Calculated properties

PBEsol (partly with r2SCAN force constants) + T-matrix and Boltzmann transport predicts that a potassium substitutional on indium (K$_\text{In}$) in indium gallium zinc oxide (ZnInGaO$_{4}$) (#160) (ordered model, charge -2, no free-carrier scattering, averaged over directions) (remark: the same calculation in r2SCAN missed its lab check on dopants that give free carriers; the defect's scattering is probably a little low; the real, disordered material conducts heat much less well) has a lattice thermal conductivity (LTC) with 1 × 10^17 defects/cm^3 at T = 300 K of 22.7 W/(m·K), a κ$_{lat}$(300 K) at a defect concentration of 1×10¹⁸ cm⁻³ of 22.7 W/(m·K), a lattice thermal conductivity κ$_{l}$ (300 K, 1e19 defects/cm³) of 22.3 W/(m·K), a k$_{ph}$ (300 K, defect conc. 1e20 cm⁻³) of 19.7 W/(m·K) and a phononic thermal conductivity at 300 K with 1 × 10²¹ defects per cubic centimetre of 11.6 W/(m·K).